compound; symmetry; theory; B0 [GPa]
Pt3PdGe4; Pm, #6; GGA-PBEsol; 161
Al3Ni2Ru; P-3m1, #164; SevenNet-l3i5 (machine-learned potential); 180